## ordered Ba0.5Sr0.5LaO2 (P4/mmm, #123)
DFT (r2SCAN) results
compression modulus: 109 GPa

## MgPtSi6 (R-3, #148)
DFT (r2SCAN) results
mass density: 4.80 g/cm³
E_coh per atom: 4.59 eV per atom